DFT results

At the PBEsol level, Si-doped polar orthorhombic ZrO2 (Pca2₁) with Si on 6.25% of cation sites ((001)-oriented film at -3% epitaxial strain, biaxial, one Zr30Si2O64 special quasirandom structure, uniform switching in which polar layers become spacers and vice versa) (remark: the same calculation in r2SCAN+rVV10 missed its lab check; real films switch at far lower fields) shows an ideal coercive field from the steepest point of the switching energy profile, forward of 12.9 MV/cm and an intrinsic switching field from the maximum slope of the energy path, backward of 12.9 MV/cm. According to LDA, HfO2 (Pca2₁) ((011)-oriented film under -2% epitaxial (biaxial) strain, coherent switching in which polar and spacer layers interchange) (remark: the same calculation in r2SCAN+rVV10 missed its lab check; real films switch at far lower fields) has an ideal coercive field from the steepest point of the switching energy profile, forward of 17.7 MV/cm and an intrinsic switching field from the maximum slope of the energy path, backward of 17.6 MV/cm.